At the LDA level, the neutral point defect V_Si (site 3 of 7) in GeSi13 (No. 1) (supercell of 42 atoms, under germanium-rich conditions) (remark: doubtful: it includes the strain energy of another functional's geometry) shows a formation energy E_f of 3.80 eV. According to HSE06, a neutral Sn vacancy (next to 1 Ge and 3 Si) in Si3Ge2Sn (Pm) (24-atom cell, from the pure elements) (remark: doubtful: it includes the strain energy of another functional's geometry) has a formation energy E_f of 1.92 eV.